Calculated properties

Calculations on Nb3TaSe2 (P4mm) with DFT-LDA yield a formation energy of -0.54 eV atom⁻¹.
With r²SCAN, we obtain for In3GaP3As (R3m) a formation energy of -0.38 eV atom⁻¹.
Calculations on BiK2Rb (Fm-3m) with r²SCAN+D3(BJ) yield a formation energy of -0.54 eV atom⁻¹.
Calculations on In6N4PAs (P3m1) with r²SCAN yield a formation energy of -0.02 eV atom⁻¹.
Calculations on Ag4SnBi (F-43m) with WC yield a formation energy of 0.03 eV atom⁻¹.
Calculations on TiAu3 (Pm-3m) with r²SCAN yield a formation energy of -0.15 eV atom⁻¹.
Calculations on VTi3 (Cmcm) with BEEF-vdW yield a formation energy of 0.06 eV atom⁻¹.
Calculations on Au4SiP (R-3m) with TM yield a formation energy of 0.18 eV atom⁻¹.
Calculations on PbSi4C3Ge2 (Cm) with GGA-PBEsol yield a formation energy of 0.34 eV atom⁻¹.
Calculations on In2AlGaNAs3 (Pmm2) with GGA-PBEsol yield a formation energy of -0.13 eV atom⁻¹.
With MS0, we obtain for AlInBaGe2 (P3m1) (remark: doubtful: it includes the strain energy of another functional's geometry) a formation energy of -0.37 eV atom⁻¹.
Calculations on Ga2In2SbAs3 (C2) with HSE yield a formation energy of -0.35 eV atom⁻¹.
Calculations on AgCuZr (I4mm) with AM05 yield a formation energy of -0.07 eV atom⁻¹.
Calculations on Al3Rh4W (P4/mmm) with HSE yield a formation energy of -1.05 eV atom⁻¹.
With PET-OMat-S (machine-learned potential), we obtain for ZnTl2La3 (P-3m1) a formation energy of -0.37 eV atom⁻¹.
With PET-OMat-S+D3(BJ) (machine-learned potential), we obtain for Ga2In2TeSeS2 (Cm) a formation energy of -0.51 eV atom⁻¹.
With GGA-PBEsol, we obtain for AlAsO4 (Cmmm) a formation energy of -2.02 eV atom⁻¹. Experimentally, AlAsO4 (P3121) has a formation enthalpy of -1431.1 kJ/mol (298.15 K).
Calculations on AlLuBr2Cl4 (P1) with DFT-LDA (remark: doubtful: it includes the strain energy of another functional's geometry) yield a formation energy of -1.97 eV atom⁻¹.
Calculations on VNb3Ta2AsP5 (Cm) with HSE (remark: doubtful: it includes the strain energy of another functional's geometry) yield a formation energy of -1.04 eV atom⁻¹.
With HSE, we obtain for AlLaF6 (Fm-3m) (remark: doubtful: it includes the strain energy of another functional's geometry) a formation energy of -4.03 eV atom⁻¹.
Calculations on AlGaNSb (P-4m2) with r²SCAN yield a formation energy of -0.15 eV atom⁻¹.
Calculations on Ru4CrV3 (Im-3m) with r²SCAN (remark: doubtful) yield a formation energy of -0.24 eV atom⁻¹.
Calculations on In2CuAgS4 (I-4) with rev-vdW-DF2 (remark: doubtful: it includes the strain energy of another functional's geometry) yield a formation energy of -0.53 eV atom⁻¹.
With BEEF-vdW, we obtain for Ti2Nb2CN3 (Amm2) (remark: doubtful: it includes the strain energy of another functional's geometry) a formation energy of -0.92 eV atom⁻¹.
With GGA-PBEsol, we obtain for CdSrOTe (P63mc) a formation energy of -1.51 eV atom⁻¹.
With WC, we obtain for NiAs-type ScTe (P63/mmc) (remark: doubtful: it includes the strain energy of another functional's geometry) a formation energy of -1.23 eV atom⁻¹.
Calculations on ZnCuPdCa (R3m) with r²SCAN yield a formation energy of -0.41 eV atom⁻¹.
With MACE-MPA-0 (machine-learned potential), we obtain for Al3PdHf2 (R-3m) a formation energy of -0.64 eV atom⁻¹.
Calculations on InNaCl4 (I-4) with r²SCAN yield a formation energy of -1.56 eV atom⁻¹.
Calculations on Zn2MgSe3 (P31m) with GGA-PBEsol yield a formation energy of -0.84 eV atom⁻¹.
With PET-OMAD-S (machine-learned potential), we obtain for In5AsSb4 (R3m) a formation energy of -0.09 eV atom⁻¹.
With PET-OMat-S (machine-learned potential), we obtain for Cd4MgTe2Se3 (P1) a formation energy of -0.66 eV atom⁻¹.